First-principles data

We ran PBEsol on TiMoGeSi3 (C2) (-2.25% biaxial strain in the (001) plane) and found that its a-axis lattice constant is 4.603 Å, its b-axis length is 8.103 Å, its c is 4.907 Å, its crystallographic density D_x is 6.170 g/cm^3, its mean NN distance is 2.532 Å and its shortest Ge–X distance (X in the first shell) is 2.525 Å.
When ZnSiO3 (Cm, No. 8) is calculated with PBEsol, the a-axis lattice constant is 11.94 Å, the b-axis length is 2.812 Å, the c is 6.217 Å, the crystallographic density D_x is 4.723 g/cm^3, the mean NN distance is 1.742 Å and the lattice angle β of the conventional cell is 107.5 °. In experiments on ZnSiO3 (amorphous), the density is 3.86 g/cm³ (glass).